Calculated properties

Task: estimate the DFT (r2SCAN) result for a (001)-oriented Al7Pt4Sc3 surface (#12).
Answer: surface formation energy 1.49 J m⁻²

Task: estimate the DFT (r2SCAN) result for the (112) surface of Ti4VSi3 (I4/mcm).
Answer: surface formation energy 2.35 J m⁻²

Task: estimate the DFT (r2SCAN) result for a (20-21)-oriented Cu2Pt3Ba surface (#191).
Answer: surface formation energy 1.42 J m⁻²

Q: What does DFT (r2SCAN) give for a (20-21)-oriented Tl2Pt3 surface (#194) (remark: perhaps lowered by a distortion)?
A: The surface formation energy is 0.94 J m⁻².

Task: estimate the DFT (PBEsol) result for the (011) surface of Y2Cu2Zn (Immm).
Answer: surface formation energy 1.23 J m⁻²

Q: What does RPBE give for a (100)-oriented Cu3Ni2Ba surface (#63) (non-spin-polarized)?
A: The surface formation energy is 0.86 J m⁻².

Q: What does DFT (r2SCAN) give for a (100)-oriented Ti16MgSr7Ba8O48 surface (#139) (remark: perhaps lowered by a distortion)?
A: The surface formation energy is 1.46 J m⁻².

Q: What does r2SCAN+U give for a (010)-oriented NiAg2GeO4 surface (#10)?
A: The surface formation energy is 0.97 J m⁻².